Formula & Theory & Bader charge on the adsorbate (net) [e] & ΔΦ upon adsorption (1 adsorbate per 1.16 nm²) [eV] & Wavenumber of the stiffest harmonic adsorbate mode [cm-1] \\
\hline
CH2CH(CH2)O adsorbed on Rh(100) & rev-vdW-DF2 & -0.61 & -0.40 & 2995 \\